DFT results

MgCd2O3 (#36) was studied in MACE-MPA-0 (machine-learned potential), where its E_f equals -1.69 eV/atom. Within PET-OMat-S+D3(BJ) (machine-learned potential), anatase HfO2 (I41/amd) (+2.4% shear strain between [110] and [001]) is found to have an energy difference ΔE with respect to the unstrained lattice of 0.655 meV atom⁻¹ and a τ_shear of 0.581 GPa.